First-principles data

Within AM05, PbCoLaGeSi (Imm2, No. 44) is found to have a volume of 20 Å^3/atom.

Within PBEsol, Zn substituting for Sn (site 1 of 2) in CrPd12Sn3 (P4/mmm) (1 in 6) is found to have a substitutional energy of 0.9 eV.